gas-phase reaction TaF(OH)4 → TaF(OH)3 + OH / a collision-limit estimate on ωB97M-V//PBE0-D3(BJ) (remark: not checked against measurements) / upper limit of log10 k∞ (k∞ in s⁻¹) at 200 °C: -33.1 / upper limit of log10 k∞ (k∞ in s⁻¹) at 300 °C: -23.9 / upper limit of log10 k∞ (k∞ in s⁻¹) at 400 °C: -17.4